Computed values

Task: estimate the DFT-r2SCAN result for BeCdGe2As4 (I-4, No. 82).
Answer: powder d 137 pm/V, largest d with pump and harmonic polarised alike 187 pm/V and Miller ratio 0.079 pm/V

Task: estimate the r2SCAN+U result for AlMoO4 (Cmmm, No. 65).
Answer: highest mode slope 4.9 cm-1/GPa, highest mode Gruneisen parameter 1.42, least Gruneisen parameter of modes from 50 cm-1 -4.0 and bulk modulus 245 GPa

Task: estimate the r2SCAN+SOC result for hole-type charge carriers in AuAlTe2 (Ibam, No. 72).
Answer: Seebeck coefficient at 600 K (doping 1e+18 per cm³) 496 μV/K, Seebeck coefficient at 600 K (doping 1e+19 per cm³) 301 μV/K, Seebeck coefficient at 600 K (doping 1e+20 per cm³) 131 μV/K and Seebeck coefficient at 600 K (doping 1e+21 per cm³) 51 μV/K

Q: What does r2SCAN+rVV10 and r2SCAN give for BiGaTe (Pm, No. 6)?
A: The largest shear thickness coupling k2 is 2.3 %, the largest clamped film e31f is 0.20 C/m² and the largest harvesting figure is 0.43 GPa.

Task: estimate the DFT-r2SCAN result for LiBF4·H2O (Pnna, No. 52) (remark: has imaginary modes; without LO-TO splitting).
Answer: highest zone-center phonon 3765 cm-1

Task: estimate the DFT-r2SCAN result for BiMg2O2(PO4) (Pnma, No. 62).
Answer: rms displacement along one axis at 298 K (Bi) 0.077 Å, rms displacement along one axis at 298 K (Mg) 0.079 Å, rms displacement along one axis at 298 K (P) 0.072 Å and rms displacement along one axis at 298 K (O) 0.100 Å

Task: estimate the DFT-r2SCAN result for LaAcO2Te (I4mm, No. 107).
Answer: mean on site force constant (La) 167 N/m, mean on site force constant (Ac) 182 N/m, mean on site force constant (O) 127 N/m and mean on site force constant (Te) 55 N/m

Q: What does r2SCAN+U and HSE06 give for TiVO4 (I4_1md, No. 109)?
A: The total infrared intensity is 15743 km/mol and the highest polar longitudinal frequency is 868 cm-1.

Q: What does DFT-r2SCAN give for CaFe2As2 (Ca122) (I4/mmm, No. 139) (remark: without LO-TO splitting)?
A: The highest zone-center phonon is 280 cm-1.

Q: What does DFT-r2SCAN give for RbLaW2O8 (rubidium lanthanum tungstate) (C2/m, No. 12)?
A: The mean phonon frequency (Rb) is 98 cm-1, the mean phonon frequency (La) is 126 cm-1, the mean phonon frequency (W) is 195 cm-1 and the mean phonon frequency (O) is 451 cm-1.

Task: estimate the DFT-r2SCAN result for KAg2AsO4 (I-42m, No. 121) (remark: has imaginary modes).
Answer: electronic permittivity 3.76, refractive index 1.94, birefringence 0.062, reflectance below the gap 0.102, electronic polarisability 14.0 Å³ per formula unit and highest polar longitudinal frequency 811 cm-1

Task: estimate the DFT-r2SCAN result for HgMoO4 (mercury(II) molybdate) (C2/c, No. 15).
Answer: calculated least direct gap 2.82 eV and calculated band gap with spin-orbit coupling 2.53 eV